Simulation summary

Task: estimate the RPBE result for Ni at the Σ11 (332)[1-10] symmetric tilt grain boundary in bcc Mo (one solute atom per 0.93 nm²) (remark: the same calculation in r2SCAN missed its lab check).
Answer: segregation energy from a substitutional site in bulk Mo (negative if bound) (most stable site) -1.30 eV